First-principles data

## fluorinated (110) surface of rutile SnO2 bearing 9.3 F atoms per nm², reaction Sn* + 4 F* + 3 Hacac(g) → Sn vacancy + SnF(acac)3(g) + 3 HF(g) at a top Sn atom (originally bonded to 5 O and 1 F), 1.29 nm^2 surface supercell
ωB97M-V//r²SCAN+rVV10 results
remark: r2SCAN+rVV10 missed its lab check on which materials etch; sensitive to the slab's thickness
overall reaction energy, normalised to the number of atoms removed: 5.54 eV

## clean Y2O3(111) surface of the bixbyite phase, reaction Y* + 3 HCl(g) + NH3(g) → Y vacancy holding 3 H + YCl3(NH3)(g) at a top Y atom (originally bonded to 5 O), 1.94 nm^2 surface supercell
r²SCAN+rVV10 results
remark: not checked against measurements
overall reaction energy, normalised to the number of atoms removed: -1.73 eV

## fluorinated anatase TiO2(101), with 10.3 F per nm², reaction Ti* + 4 F* + 2 Al(CH3)3(g) → Ti vacancy + TiF2(CH3)2(g) + 2 AlF(CH3)2(g) at a top Ti atom (originally bonded to 4 O and 2 F), 1.16 nm² cell
ωB97M-V//r²SCAN+rVV10 results
remark: r2SCAN+rVV10 missed its lab check on which materials etch
overall reaction energy, normalised to the number of atoms removed: 3.49 eV

## amorphous HfOF2, reaction Hf* + 4 F* + HBr(g) → Hf vacancy + HfF3Br(g) + HF(g) at a top Hf atom (originally bonded to 6 F), 1.39 nm^2 surface supercell
HSE06-D3(BJ)//r²SCAN+rVV10 results
remark: r2SCAN+rVV10 missed its lab check on which materials etch; one site of one small amorphous model
overall reaction energy, normalised to the number of atoms removed: 2.65 eV

## MnCl2 (bulk) [R-3m], etch reaction MnCl2(s) + 2 Hacac(g) → Mn(acac)2(g) + 2 HCl(g)
r²SCAN+rVV10 results
overall reaction energy, normalised to the number of atoms removed: 2.14 eV

## amorphous AlOF, reaction Al* + 3 F* + H(Me2amd)(g) → Al vacancy + AlF2(Me2amd)(g) + HF(g) (Me2amd = N,N'-dimethylacetamidinate) at a top Al atom (originally bonded to 4 F and 2 O), in a rebuilt form of the surface, 1.39 nm² cell
rev-vdW-DF2//r²SCAN+rVV10 results
remark: r2SCAN+rVV10 missed its lab check on which materials etch; one site of one small amorphous model
overall reaction energy, normalised to the number of atoms removed: 4.31 eV

## (10-14) NiCl2, reaction Ni* + 2 Cl* + 2 HBr(g) → Ni vacancy + NiBr2(g) + 2 HCl(g) at a top Ni atom (originally bonded to 5 Cl), 1.44 nm^2 surface supercell
rev-vdW-DF2//r²SCAN+rVV10 results
remark: r2SCAN+rVV10 missed its lab check on which materials etch
overall reaction energy, normalised to the number of atoms removed: 2.43 eV

## α-AlF3(01-12) (CN = 5 site), reaction Al* + 3 F* + NH3(g) → Al vacancy + AlF3(NH3)(g) at a top Al atom (originally bonded to 5 F), 1.92 nm^2 surface supercell
HSE06-D3(BJ)//r²SCAN+rVV10 results
remark: not checked against measurements
overall reaction energy, normalised to the number of atoms removed: 3.41 eV

## fluorinated bixbyite In2O3(111), with 3.4 F per nm², reaction In* + 3 F* + 3 HBr(g) → In vacancy + InBr3(g) + 3 HF(g) at a top In atom (originally bonded to 3 O and 3 F), 1.78 nm² cell
ωB97M-V//r²SCAN+rVV10 results
remark: r2SCAN+rVV10 missed its lab check on which materials etch
overall reaction energy, normalised to the number of atoms removed: 4.12 eV

## ZnF2(110) with one added ZnF2 unit, reaction Zn* + 2 F* + 2 CH4(g) → Zn(CH3)2(g) + 2 HF(g) at the added Zn atom (originally bonded to 5 F), 1.65 nm² cell
r²SCAN+rVV10 results
remark: this method missed its lab check on which materials etch
overall reaction energy, normalised to the number of atoms removed: 4.36 eV

## (110) NiF2, reaction Ni* + 2 F* + 2 Hacac(g) → Ni vacancy + Ni(acac)2(g) + 2 HF(g) at a top Ni atom (originally bonded to 5 F), 1.20 nm^2 surface supercell
HSE06-D3(BJ)//r²SCAN+rVV10 results
remark: r2SCAN+rVV10 missed its lab check on which materials etch; another spin state is close in energy
overall reaction energy, normalised to the number of atoms removed: 3.65 eV

## CoCl2 (bulk) [R-3m], etch reaction CoCl2(s) + 2 HCOOH(g) → Co(HCOO)2(g) + 2 HCl(g)
rev-vdW-DF2//r²SCAN+rVV10 results
remark: only r2SCAN+rVV10 has a lab check's verdict
overall reaction energy, normalised to the number of atoms removed: 2.44 eV

## amorphous HfF4, reaction Hf* + 4 F* + 4 HCOOH(g) → Hf vacancy + Hf(HCOO)4(g) + 4 HF(g) at a top Hf atom (originally bonded to 6 F), 1.39 nm^2 surface supercell
rev-vdW-DF2//r²SCAN+rVV10 results
remark: r2SCAN+rVV10 missed its lab check on which materials etch; one site of one small amorphous model
overall reaction energy, normalised to the number of atoms removed: 3.14 eV

## (100) facet of δ-ZnCl2, reaction Zn* + 2 Cl* + NMe3(g) → Zn vacancy + ZnCl2(NMe3)(g) at a top Zn atom (originally bonded to 4 Cl), 1.82 nm^2 surface supercell
rev-vdW-DF2//r²SCAN+rVV10 results
remark: not checked against measurements
overall reaction energy, normalised to the number of atoms removed: 1.25 eV

## fluorinated beta-Ga2O3(010), 11.6 F/nm², reaction Ga* + 3 F* + 3 CH4(g) → Ga vacancy + Ga(CH3)3(g) + 3 HF(g) at a top Ga atom (originally bonded to 3 F and 2 O), 1.37 nm^2 surface supercell
HSE06-D3(BJ)//r²SCAN+rVV10 results
remark: r2SCAN+rVV10 missed its lab check on which materials etch; the surface is metastable, as it has a lower form
overall reaction energy, normalised to the number of atoms removed: 7.04 eV

## InF3 (bulk) [R-3c], etch reaction InF3(s) + Hhfac(g) → InF2(hfac)(g) + HF(g)
rev-vdW-DF2//r²SCAN+rVV10 results
remark: only r2SCAN+rVV10 has a lab check's verdict
overall reaction energy, normalised to the number of atoms removed: 2.29 eV

## amorphous Al2O3 with 7.2 F per nm², reaction Al* + 3 F* + Zn(C2H5)2(g) → Al vacancy + AlF2(C2H5)(g) + ZnF(C2H5)(g) at a top Al atom (originally bonded to 2 O and 2 F), 1.11 nm² cell
rev-vdW-DF2//r²SCAN+rVV10 results
remark: r2SCAN+rVV10 missed its lab check on which materials etch; one patch of a glass that a learned potential made; the surface is metastable, as it has a lower form
overall reaction energy, normalised to the number of atoms removed: 3.25 eV

## (110) MgF2, reaction Mg* + 2 F* + SiBr4(g) → Mg vacancy + MgFBr(g) + SiFBr3(g) at a top Mg atom (originally bonded to 5 F), 1.58 nm^2 surface supercell
ωB97M-V//r²SCAN+rVV10 results
remark: r2SCAN+rVV10 missed its lab check on which materials etch
overall reaction energy, normalised to the number of atoms removed: 5.11 eV

## surface-fluorinated monoclinic HfO2(-111) (F coverage: 18.3 atoms/nm²), reaction Hf* + 4 F* + CH3COOH(g) → Hf vacancy + HfF3(CH3COO)(g) + HF(g) at a top Hf atom (originally bonded to already come out onto the surface, 6.3 Å from its site, and has 6 F), for a reconstructed variant of the surface, lateral cell area 1.31 nm²
r²SCAN+rVV10 results
remark: this method missed its lab check on which materials etch; the surface has many rebuilt forms, and lower ones may exist; the surface is metastable, as it has a lower form
overall reaction energy, normalised to the number of atoms removed: 2.90 eV

## HfF4(100) with one added HfF4 unit, reaction Hf* + 4 F* + 2 Al(CH3)3(g) → HfF2(CH3)2(g) + 2 AlF(CH3)2(g) at the added Hf atom (originally bonded to 6 F), 1.52 nm² cell
rev-vdW-DF2//r²SCAN+rVV10 results
remark: r2SCAN+rVV10 missed its lab check on which materials etch
overall reaction energy, normalised to the number of atoms removed: 1.75 eV

## LaF3(0001), reaction La* + 3 F* + 3 CH3OH(g) → La vacancy + La(OCH3)3(g) + 3 HF(g) at a top La atom (originally bonded to 9 F), 1.33 nm² cell
HSE06-D3(BJ)//r²SCAN+rVV10 results
remark: r2SCAN+rVV10 missed its lab check on which materials etch
overall reaction energy, normalised to the number of atoms removed: 7.73 eV

## surface-fluorinated monoclinic HfO2(-111) (F coverage: 18.3 atoms/nm²), reaction Hf* + 4 F* + 4 SiBr4(g) → Hf vacancy + HfBr4(g) + 4 SiFBr3(g) at a top Hf atom (originally bonded to already come out onto the surface, 6.3 Å from its site, and has 6 F), for a reconstructed variant of the surface, lateral cell area 1.31 nm²
rev-vdW-DF2//r²SCAN+rVV10 results
remark: r2SCAN+rVV10 missed its lab check on which materials etch; the surface has many rebuilt forms, and lower ones may exist; the surface is metastable, as it has a lower form
overall reaction energy, normalised to the number of atoms removed: 1.20 eV

## ScF3(100) at its fivefold site, reaction Sc* + 3 F* + 3 SiBr4(g) → Sc vacancy + ScBr3(g) + 3 SiFBr3(g) at a top Sc atom (originally bonded to 5 F), 1.62 nm² cell
HSE06-D3(BJ)//r²SCAN+rVV10 results
remark: r2SCAN+rVV10 missed its lab check on which materials etch; the vacancy's form may be peculiar to r2SCAN+rVV10
overall reaction energy, normalised to the number of atoms removed: 4.71 eV

## surface-fluorinated monoclinic ZrO2(-111) (F coverage: 18.0 atoms/nm²), reaction Zr* + 4 F* + SiBr4(g) → Zr vacancy + ZrF3Br(g) + SiFBr3(g) at a top Zr atom (originally bonded to already come out onto the surface, 6.4 Å from its site, and has 6 F), for a reconstructed variant of the surface, lateral cell area 1.33 nm²
HSE06-D3(BJ)//r²SCAN+rVV10 results
remark: r2SCAN+rVV10 missed its lab check on which materials etch; the surface has many rebuilt forms, and lower ones may exist; the surface is metastable, as it has a lower form
overall reaction energy, normalised to the number of atoms removed: 2.18 eV

## ZnO (bulk) [P63mc], etch reaction ZnO(s) + 2 HCl(g) + 2 PEt3(g) → ZnCl2(PEt3)2(g) + H2O(g)
rev-vdW-DF2//r²SCAN+rVV10 results
remark: only r2SCAN+rVV10 has a lab check's verdict
overall reaction energy, normalised to the number of atoms removed: -2.25 eV

## ZrF4 (bulk) [C2/c], etch reaction ZrF4(s) + HBr(g) → ZrF3Br(g) + HF(g)
r²SCAN+rVV10 results
overall reaction energy, normalised to the number of atoms removed: 2.77 eV

## (111) crystal plane of beta-phase PbF2, as a surface, reaction Pb* + 2 F* + 2 Hhfac(g) → Pb vacancy + Pb(hfac)2(g) + 2 HF(g) at a top Pb atom (originally bonded to 7 F), 1.35 nm^2 surface supercell
ωB97M-V//r²SCAN+rVV10 results
remark: r2SCAN+rVV10 missed its lab check on which materials etch; the vacancy's form may be peculiar to r2SCAN+rVV10
overall reaction energy, normalised to the number of atoms removed: 2.01 eV

## bulk Ru [P63/mmc], etch reaction Ru(s) + 2 Hhfac(g) → Ru(hfac)2(g) + H2(g)
r²SCAN+rVV10 results
overall reaction energy, normalised to the number of atoms removed: 2.02 eV

## CuCl2 (bulk) [C2/m], etch reaction CuCl2(s) + 2 Hdmae(g) → Cu(dmae)2(g) + 2 HCl(g) (dmae = 2-dimethylaminoethoxide)
RPBE//r²SCAN+rVV10 results
remark: only r2SCAN+rVV10 has a lab check's verdict
overall reaction energy, normalised to the number of atoms removed: 1.37 eV

## GaF3(01-12) with a single extra GaF3 formula unit, reaction Ga* + 3 F* + 2 SiCl4(g) → GaFCl2(g) + 2 SiFCl3(g) at the added Ga atom (originally bonded to 6 F), 2.01 nm^2 surface supercell
r²SCAN+rVV10 results
remark: this method missed its lab check on which materials etch
overall reaction energy, normalised to the number of atoms removed: 1.12 eV

## AgCl (bulk) [Fm-3m], etch reaction AgCl(s) + Hacac(g) → Ag(acac)(g) + HCl(g)
r²SCAN+rVV10 results
overall reaction energy, normalised to the number of atoms removed: 3.19 eV